First-principles data

monoclinic CoRuAs6 (space group C2/m, monoclinic); DFT (r2SCAN); Ru quadrupolar coupling magnitude 79.3 MHz; highest Ru NQR frequency 23.5 MHz
monoclinic Fr2UO2S2 (space group C2/m, monoclinic); r2SCAN+rVV10; O quadrupolar coupling magnitude 0.584 MHz; highest O NQR frequency 0.158 MHz; V_zz(S) -4.86 ×10²¹ V/m²; EFG asymmetry parameter η at the S site 0.05; S quadrupolar coupling magnitude 8.16 MHz; highest S NQR frequency 4.08 MHz
rhombohedral NaBa3PaO6 (space group R-3c, rhombohedral); DFT (r2SCAN); Ba quadrupolar coupling magnitude 40.8 MHz; highest Ba NQR frequency 20.4 MHz; V_zz(Pa) 8.17 ×10²¹ V/m²; EFG asymmetry parameter η at the Pa site 0.00; V_zz(O) -1.95 ×10²¹ V/m²; EFG asymmetry parameter η at the O site 0.15
monoclinic Cs2Au2ThSe4 (space group C2/m, monoclinic); r2SCAN+rVV10; Th quadrupolar coupling magnitude 1308 MHz; highest Th NQR frequency 389 MHz